DFT results

r²SCAN+rVV10 run on BaRh4Sb12 (Im-3, no. 204) finished: electrons per atom (filled shells, Sb 5p) = 3.3, band centre from the Fermi level (filled shells, Sb 5p) = -3.92 eV
DFT-r2SCAN run on MgPd5Sb (P4/mmm, no. 123) finished: electrons per atom (filled shells, Pd 4d) = 9.4, band centre from the Fermi level (filled shells, Pd 4d) = -2.63 eV, electrons per atom (filled shells, Sb 5s) = 1.5, band centre from the Fermi level (filled shells, Sb 5s) = -10.13 eV, electrons per atom (filled shells, Sb 5p) = 3.2, band centre from the Fermi level (filled shells, Sb 5p) = -4.04 eV
r²SCAN+rVV10 run on (HPOCl3)(AsF6) (Pnma, no. 62) finished: electrons per atom (filled shells, H 1s) = 0.3, band centre from the valence band top (filled shells, H 1s) = -7.71 eV, electrons per atom (filled shells, As 4s) = 0.6, band centre from the valence band top (filled shells, As 4s) = -8.83 eV, electrons per atom (filled shells, As 4p) = 0.9, band centre from the valence band top (filled shells, As 4p) = -5.03 eV
DFT-r2SCAN run on Sr3Ga2TaO9 (P-3m1, no. 164) finished: electrons per atom (filled shells, Ga 4s) = 0.5, band centre from the Fermi level (filled shells, Ga 4s) = -6.18 eV, electrons per atom (filled shells, Ga 4p) = 0.7, band centre from the Fermi level (filled shells, Ga 4p) = -3.82 eV, electrons per atom (filled shells, Ta 5d) = 2.4, band centre from the Fermi level (filled shells, Ta 5d) = -3.77 eV
DFT-r2SCAN run on NiCu5Ga2 (Pbam, no. 55) finished: electrons per atom (filled shells, Ga 4p) = 2.7, band centre from the Fermi level (filled shells, Ga 4p) = -4.26 eV
DFT-r2SCAN run on GdNiAl4Ge2 (R-3m) finished: electrons per atom (filled shells, Al 3p) = 2.0, band centre from the Fermi level (filled shells, Al 3p) = -3.86 eV, electrons per atom (filled shells, Ge 4s) = 1.3, band centre from the Fermi level (filled shells, Ge 4s) = -8.82 eV, electrons per atom (filled shells, Ge 4p) = 3.2, band centre from the Fermi level (filled shells, Ge 4p) = -2.81 eV
r²SCAN+rVV10 run on BaRhIrSb2 (I-4m2, no. 119) finished: electrons per atom (filled shells, Ba 5p) = 6.0, band centre from the Fermi level (filled shells, Ba 5p) = -14.25 eV, electrons per atom (filled shells, Rh 4d) = 8.5, band centre from the Fermi level (filled shells, Rh 4d) = -2.93 eV, electrons per atom (filled shells, Ir 5d) = 8.2, band centre from the Fermi level (filled shells, Ir 5d) = -3.15 eV
DFT-r2SCAN run on Mg2SiO4 (Cmc2_1, no. 36) finished: electrons per atom (filled shells, Si 3p) = 0.9, band centre from the valence band top (filled shells, Si 3p) = -4.95 eV, electrons per atom (filled shells, O 2p) = 5.3, band centre from the valence band top (filled shells, O 2p) = -2.75 eV
DFT-r2SCAN run on Y2NiC4 (Ibam) finished: electrons per atom (filled shells, Y 4d) = 1.9, band centre from the Fermi level (filled shells, Y 4d) = -3.91 eV, electrons per atom (filled shells, Ni 3d) = 8.7, band centre from the Fermi level (filled shells, Ni 3d) = -2.55 eV, electrons per atom (filled shells, C 2p) = 3.2, band centre from the Fermi level (filled shells, C 2p) = -5.19 eV
DFT-r2SCAN run on NaCa2NpO6 (R3, no. 146) finished: electrons per atom (filled shells, Np 6d) = 1.8, band centre from the valence band top (filled shells, Np 6d) = -3.01 eV, electrons per atom (filled shells, Np 5f) = 3.5, band centre from the valence band top (filled shells, Np 5f) = -1.76 eV, electrons per atom (filled shells, O 2p) = 4.8, band centre from the valence band top (filled shells, O 2p) = -1.68 eV
DFT-r2SCAN run on Sc8As3PTe4 (R-3m) finished: electrons per atom (filled shells, Sc 3d) = 1.9, band centre from the Fermi level (filled shells, Sc 3d) = -2.91 eV, electrons per atom (filled shells, As 4s) = 1.6, band centre from the Fermi level (filled shells, As 4s) = -11.54 eV, electrons per atom (filled shells, As 4p) = 4.1, band centre from the Fermi level (filled shells, As 4p) = -3.44 eV
DFT-r2SCAN run on CaPdSi (Imm2, no. 44) finished: electrons per atom (filled shells, Pd 4d) = 9.5, band centre from the Fermi level (filled shells, Pd 4d) = -3.22 eV, electrons per atom (filled shells, Si 3p) = 3.3, band centre from the Fermi level (filled shells, Si 3p) = -2.69 eV
DFT-r2SCAN run on IrAsTe (P2_1/c, no. 14) finished: electrons per atom (filled shells, Te 5s) = 1.8, band centre from the valence band top (filled shells, Te 5s) = -12.41 eV, electrons per atom (filled shells, Te 5p) = 4.0, band centre from the valence band top (filled shells, Te 5p) = -4.30 eV
r²SCAN+rVV10 run on NaCuSbTe3 (P2_1/m, no. 11) finished: electrons per atom (filled shells, Cu 3d) = 9.8, band centre from the Fermi level (filled shells, Cu 3d) = -2.47 eV, electrons per atom (filled shells, Sb 5s) = 1.9, band centre from the Fermi level (filled shells, Sb 5s) = -8.86 eV, electrons per atom (filled shells, Sb 5p) = 2.7, electrons per atom (filled shells, Te 5s) = 1.8
DFT-r2SCAN run on HfMn5Al7 (Imm2, no. 44) finished: electrons per atom (filled shells, Hf 5d) = 3.1, band centre from the Fermi level (filled shells, Hf 5d) = -2.27 eV, electrons per atom (filled shells, Mn 3d) = 5.9, band centre from the Fermi level (filled shells, Mn 3d) = -2.25 eV, electrons per atom (filled shells, Al 3p) = 2.3, band centre from the Fermi level (filled shells, Al 3p) = -3.62 eV
r²SCAN+U run on cubic Co3O4 finished: electrons per atom (filled shells, Co 3d) = 7.2, band centre from the valence band top (filled shells, Co 3d) = -2.23 eV, electrons per atom (filled shells, O 2p) = 5.1, band centre from the valence band top (filled shells, O 2p) = -3.78 eV
DFT-r2SCAN run on HfTi3Ga4 (Pmma, no. 51) finished: electrons per atom (filled shells, Hf 5d) = 3.3, band centre from the Fermi level (filled shells, Hf 5d) = -2.34 eV, electrons per atom (filled shells, Ti 3d) = 2.9, band centre from the Fermi level (filled shells, Ti 3d) = -1.63 eV, electrons per atom (filled shells, Ga 4s) = 1.1, band centre from the Fermi level (filled shells, Ga 4s) = -7.11 eV
r²SCAN+rVV10 run on Bi(AsF6)F2 (P2_1/m, no. 11) finished: electrons per atom (filled shells, As 4p) = 0.9, band centre from the valence band top (filled shells, As 4p) = -5.62 eV, electrons per atom (filled shells, F 2p) = 5.5, band centre from the valence band top (filled shells, F 2p) = -2.56 eV
r²SCAN+rVV10 run on K3Cr3TaSe8 (R-3m, no. 166) finished: electrons per atom (filled shells, K 3p) = 6.0, band centre from the Fermi level (filled shells, K 3p) = -15.08 eV, electrons per atom (filled shells, Cr 3d) = 4.7, band centre from the Fermi level (filled shells, Cr 3d) = -2.89 eV, electrons per atom (filled shells, Ta 5d) = 3.6, electrons per atom (filled shells, Se 4p) = 4.8
DFT-r2SCAN run on Gd2BiO2 (I4/mmm) finished: electrons per atom (filled shells, Bi 6p) = 3.7, band centre from the Fermi level (filled shells, Bi 6p) = -1.91 eV, electrons per atom (filled shells, O 2p) = 4.8, band centre from the Fermi level (filled shells, O 2p) = -4.73 eV
r²SCAN+rVV10 run on Fr4CrPo4 (I-42m, no. 121) finished: electrons per atom (filled shells, Cr 3d) = 4.8, band centre from the valence band top (filled shells, Cr 3d) = -1.78 eV, electrons per atom (filled shells, Po 6p) = 4.9, band centre from the valence band top (filled shells, Po 6p) = -1.01 eV
r²SCAN+rVV10 run on PbAu2Cl8 (I422, no. 97) finished: electrons per atom (filled shells, Pb 6s) = 2.0, band centre from the valence band top (filled shells, Pb 6s) = -5.97 eV, electrons per atom (filled shells, Pb 6p) = 1.2, electrons per atom (filled shells, Au 5d) = 9.0, band centre from the valence band top (filled shells, Au 5d) = -3.67 eV, electrons per atom (filled shells, Cl 3p) = 5.4
DFT-r2SCAN run on Mg6ZnIn (P-6m2, no. 187) finished: electrons per atom (filled shells, Zn 3d) = 10, band centre from the Fermi level (filled shells, Zn 3d) = -7.42 eV, electrons per atom (filled shells, In 5s) = 1.7, band centre from the Fermi level (filled shells, In 5s) = -5.97 eV, electrons per atom (filled shells, In 5p) = 3.8, band centre from the Fermi level (filled shells, In 5p) = -2.88 eV
r²SCAN+rVV10 run on LiCuI2 (I-42d) finished: electrons per atom (filled shells, Cu 3d) = 9.9, band centre from the valence band top (filled shells, Cu 3d) = -1.15 eV, electrons per atom (filled shells, I 5p) = 5.6, band centre from the valence band top (filled shells, I 5p) = -3.15 eV